According to LAK, Cu₃AgNi₂ (Pm) (under biaxial strain of -1.2% in the (001) plane) has a density of states within about 0.2 eV of the Fermi level of 0.573 states/eV per atom.
At the DFT-PBEsol level, ordered Ba₀.₅Sr₀.₅Si₂ (I4̄m2) shows a density of states within about 0.2 eV of the Fermi level of 0.293 states/eV per atom.
At the Stillinger-Weber (force field) level, ordered Cd₀.₈Hg₀.₂Se (I4̄) shows a bulk modulus of 53 GPa.
According to PET-OMAD-S (machine-learned potential), AlGaInSb₃ (P1) (P1 configuration, 56% heteroatomic pairs) has a volume of 30.7 Å³ per atom.
At the PET-OMAD-S (machine-learned potential) level, Hf₃Ge₂ (P6₃/mmc) shows a formation energy of -0.16 eV per atom.
At the SCAN level, ordered AlAs₀.₇₅P₀.₂₅ (P4̄3m) (remark: without LO-TO splitting) shows a highest zone-center phonon of 400 cm⁻¹.
According to PW91, ordered Ge₀.₂₅Si₀.₇₅ (P3m1) (under biaxial strain of +2.4% in the (0001) plane) (remark: doubtful: the gap is so narrow that the bands may be inverted) has an electron effective mass of 0.12 electron masses.
According to DFT-r2SCAN, scheelite-type AgTcO4 (I41/a) (+2% uniaxial strain along [001]) has a mean transverse strain of -0.805 %.